Computed values

Q: What does r²SCAN on HSE06 geometries give for a nearest-neighbor O_i–O_i pair in monoclinic hafnium oxide (charge -1, spin 1/2, about C1 symmetry, nucleus: O with 1 O at 1.46 Å and 3 Hf at 2.17 to 2.79 Å, part of the defect, 4.48 Å from the atom with the most spin) (remark: this charge is never the stable one)?
A: The quadrupole coupling eQVzz/h of ¹⁷O is -18.6 MHz and the net spin on the atom (in its Voronoi cell) is 0.000 electrons.

Task: estimate the r²SCAN on HSE06 geometries result for a nearest-neighbor Sn_Si–V_O pair in quartz (silica) in P3_221, no. 154 (charge -1, spin 1/2, about C1 symmetry, nucleus: O with 2 Si at 1.61 to 1.64 Å, 3.66 Å from the atom with the most spin).
Answer: quadrupole coupling eQVzz/h of ¹⁷O -4.91 MHz and net spin on the atom (in its Voronoi cell) 0.018 electrons

Q: What does r²SCAN on HSE06 geometries give for C on Al's site next to interstitial O in α-Al2O3 in R-3c (charge +2, spin 1/2, about C1 symmetry, nucleus: O with 4 Al at 1.84 to 2.10 Å, 2.27 Å from the atom with the most spin)?
A: The quadrupole coupling eQVzz/h of ¹⁷O is 2.56 MHz and the net spin on the atom (in its Voronoi cell) is 0.096 electrons.

Task: estimate the PBEsol on HSE06 geometries result for a nearest-neighbor C_O–H_i pair in baddeleyite (zirconia) (charge 0, spin 1/2, on the O site with 3 Zr at a mean 2.09 Å, about C1 symmetry, nucleus: O with 4 Zr at 2.17 to 2.31 Å, 2.91 Å from the atom with the most spin) (remark: this charge is never the stable one; the sign means little, as η is near 1).
Answer: quadrupole coupling eQVzz/h of ¹⁷O -0.79 MHz

Task: estimate the r²SCAN on HSE06 geometries result for V_O in rutile titanium dioxide in P4_2/mnm, no. 136 (charge 0, spin 1, about C1 symmetry, nucleus: O with 3 Ti at 1.87 to 2.03 Å, 2.03 Å from the atom with the most spin, the higher in isotropic coupling's size of 2 such).
Answer: quadrupole coupling eQVzz/h of ¹⁷O 1.24 MHz and net spin on the atom (in its Voronoi cell) 0.009 electrons

Task: estimate the r²SCAN on HSE06 geometries result for N_i in InGaZnO4 (IGZO) in P2/m, no. 10 (Ga and Zn ordered in rows, charge +1, spin 1, about Cs symmetry, nucleus: O with 2 Ga at 1.87 to 2.06 Å and 2 Zn at 1.98 to 1.99 Å, 3.57 Å from the atom with the most spin) (remark: this charge is never the stable one).
Answer: quadrupole coupling eQVzz/h of ¹⁷O -2.47 MHz and net spin on the atom (in its Voronoi cell) 0.018 electrons